DFT results

PBEsol run on LiFeOS (P4/nmm) (remark: not the ground state) finished: formation energy from the elements = -0.71 eV/atom
PBEsol run on HfTi2PbO6 (P4/mmm) finished: formation energy from the elements = -2.43 eV/atom
rSCAN run on ordered GeZr0.5Ti0.5O3 (Fm-3m) (remark: doubtful: it includes the strain energy of another functional's geometry) finished: formation energy from the elements = -2.19 eV/atom
PBEsol run on Ti2Ni3PdSi2 (Pmm2) finished: formation energy from the elements = -0.67 eV/atom
r2SCAN+rVV10 run on Pb3S2Te (I4/mmm) finished: formation energy from the elements = -0.59 eV/atom
LDA run on InGaNAs (R3m) finished: formation energy from the elements = 0.08 eV/atom
r2SCAN+rVV10 run on cubic PbTiO3 (Pm-3m) finished: formation energy from the elements = -2.59 eV/atom [observed: PbTiO3 (macedonite, P4mm): formation enthalpy = -1198.7 kJ/mol (298.15 K)]
PBE run on NiCo2Mn (Pmma) finished: formation energy from the elements = 0.03 eV/atom
LDA run on W2MoO9 (P4/mmm) finished: formation energy from the elements = -2.49 eV/atom
r2SCAN+rVV10 run on boron nitride (P-6m2) (remark: doubtful: it includes the strain energy of another functional's geometry) finished: formation energy from the elements = -1.45 eV/atom [observed: BN (phase not stated): formation enthalpy = -60.1 kcal/mol (298 K, mean of calorimetric and equilibrium measurements)]
PBEsol run on L12 AlCu3 (Pm-3m) finished: formation energy from the elements = -0.19 eV/atom [observed: AlCu3 (phase not stated): formation enthalpy = -16.8 kcal/mol (298 K)]
AM05 run on Pb2GeS3 (P-3m1) (remark: doubtful: it includes the strain energy of another functional's geometry) finished: formation energy from the elements = -0.45 eV/atom
r2SCAN run on SnCu2Co (P4mm) (remark: doubtful: it includes the strain energy of another functional's geometry) finished: formation energy from the elements = 0.23 eV/atom
LDA run on AgNaO (P4/nmm) finished: formation energy from the elements = -0.67 eV/atom
PBE run on MnCrBa2O6 (P-3m1) finished: formation energy from the elements = -2.27 eV/atom
PBE run on GaMg6LiO8 (P4/mmm) finished: formation energy from the elements = -2.51 eV/atom
MACE-MPA-0 (machine-learned potential) run on GaInSe3 (R32) finished: formation energy from the elements = -0.40 eV/atom
PET-OMat-S (machine-learned potential) run on Sc2InN3 (Immm) finished: formation energy from the elements = -1.19 eV/atom
r2SCAN run on In5AgSe8 (F-43m) finished: formation energy from the elements = -0.64 eV/atom
PET-OMat-S (machine-learned potential) run on tetragonal Mo5Si3 (I4/mcm) finished: formation energy from the elements = -0.28 eV/atom [observed: formation enthalpy = -285 kJ/mol (298 K)]
PBE run on Pb9Si (R3m) (remark: doubtful: it includes the strain energy of another functional's geometry) finished: formation energy from the elements = 0.32 eV/atom
PBE run on In2Ni2Nd5Mg2 (Pbam) finished: formation energy from the elements = -0.36 eV/atom
r2SCAN run on AlInS3 (R-3) finished: formation energy from the elements = -0.97 eV/atom
MS2 run on ordered AlAs0.75Sb0.25 (Cm) (remark: doubtful: it includes the strain energy of another functional's geometry) finished: formation energy from the elements = -0.48 eV/atom
MACE-MPA-0 (machine-learned potential) run on LaBiRu2O6 (R3) finished: formation energy from the elements = -1.67 eV/atom
PBEsol run on TiSi3O8 (R3m) finished: formation energy from the elements = -2.90 eV/atom
PBE+U run on Mn2LiAsO6 (Cmm2) finished: formation energy from the elements = -1.62 eV/atom
PBEsol run on Au4PbSiP4 (Amm2) (remark: doubtful: it includes the strain energy of another functional's geometry) finished: formation energy from the elements = -0.02 eV/atom
PET-MAD-S 1.6 (machine-learned potential) run on ordered Mg0.5Cd0.5Se0.25Te0.75 (Amm2) finished: formation energy from the elements = -0.89 eV/atom
PBE run on ordered In0.5Ga0.5Se0.5Te0.5 (Fmmm) finished: formation energy from the elements = -0.39 eV/atom
WC run on Ga3AlSb2As2 (Cm) (remark: doubtful: it includes the strain energy of another functional's geometry) finished: formation energy from the elements = -0.21 eV/atom
PBEsol run on PbHgSeTe (R3m) finished: formation energy from the elements = -0.23 eV/atom